First-principles data

Formula, Case, Method, Remark, "C 1s binding energy (referenced to the vacuum level of the adsorbate-free surface, calibrated to one measured line) [eV]"
amorphous SiO2 surface with Si-CH3 species at an areal density of 4.1 nm⁻², "C atom (in C11H20O2; bonded to 4 C; one of 2 alike) of reacted 2,2,6,6-tetramethyl-3,5-heptanedione (enol) (turned into C12H23O2 (with CH3 from the slab, on Si)), coverage 0.34 per nm²", HSE06 ΔSCF on r2SCAN+rVV10 geometries, "its lab check passed, but had no case like this; one small patch, and a learned potential made the glass; other products may be lower", 289.80